Computed values

amorphous SiO2 film surface with an areal OH density of 4.1/nm², reaction O-[C3H9Si]* + HfCp(OMe)3 → O-Hf(C5H5)(OMe)2* + [C3H9Si]OMe (HfCp(OMe)3 = (cyclopentadienyl)trimethoxohafnium) at a full inhibitor layer of (dimethylamino)trimethylsilane (bound by SiMe3(NMe2) + H* → SiC3H9* + C2H7N; 2.8 per nm²), less one molecule per cell,, simulation cell cross-section 1.45 nm²
functional: r²SCAN+rVV10
remark: an unconfirmed saddle; one patch of a glass that a learned potential made; the slab has a lower form
Bader net atomic charge of the reacting Si at the saddle point: 2.99 e
Bader net atomic charge of the reacting Hf at the saddle point: 2.57 e